Simulation summary

Al3NiRu (No. 63) was studied in vdW-DF, where its electronic DOS in a window of about ±0.4 eV centered on the Fermi energy equals 0.492 states/eV per atom.
As2NiO9Sr3 (No. 164) was studied in r²SCAN, where its electronic DOS in a window of about ±0.4 eV centered on the Fermi energy equals 0.262 states/eV per atom, its spin polarization P close to the Fermi level equals -53.77 % and its largest atomic spin magnetic moment equals 1.689 μ_B.
Within r²SCAN, Pd2Si3TiZr2 (No. 36) is found to have an electronic DOS in a window of about ±0.4 eV centered on the Fermi energy of 0.461 states/eV per atom.
C8CrTa4WZr2 (No. 2) ((001) in-plane biaxial strain of -3%) was studied in OFR2, where its electronic DOS in a window of about ±0.4 eV centered on the Fermi energy equals 0.303 states/eV per atom, its spin polarization P close to the Fermi level equals -3.76 % and its largest atomic spin magnetic moment equals 2.131 μ_B.
Within MS0, Cu2GeS3 (No. 8) (Imm2 ordering) is found to have an electronic DOS in a window of about ±0.4 eV centered on the Fermi energy of 0.105 states/eV per atom.
Hf3Nb2Se9Te (No. 156) was studied in r²SCAN, where its electronic DOS in a window of about ±0.4 eV centered on the Fermi energy equals 0.317 states/eV per atom.
MoCo6Ti5 (Cmmm) was studied in GGA-PBEsol, where its electronic DOS in a window of about ±0.4 eV centered on the Fermi energy equals 1.091 states/eV per atom, its spin polarization P close to the Fermi level equals 5.30 % and its largest atomic spin magnetic moment equals 1.101 μ_B.
Cu11Ir (No. 12) was studied in HSE, where its electronic DOS in a window of about ±0.4 eV centered on the Fermi energy equals 0.261 states/eV per atom.